DFT results

trigonal HfZr3Pb2As2 in P3m1, #156 by r²SCAN → bulk modulus 105 GPa
Re2GaC in P63/mmc by PET-OMAD-S (machine-learned potential) → bulk modulus 269 GPa
orthorhombic Au4AgGa in Cmmm, #65 by MACE-MPA-0 (machine-learned potential) → bulk modulus 107 GPa
monoclinic Pb2SnMgTe4 in C2/m, #12 by SevenNet-l3i5 (machine-learned potential) → bulk modulus 38 GPa